Simulation summary

At the r2SCAN+rVV10 level, a tin atom occupying a cadmium lattice site (Sn_Cd) in cubic Mg3CdTe4 (space group P-43m) (ordered alloy) shows a nearest-neighbour distance d_NN of Sn (neighbour: Te), charge +2 of 2.79 Å and a displacement of Sn from the lattice site in charge state +2 of 0.01 Å.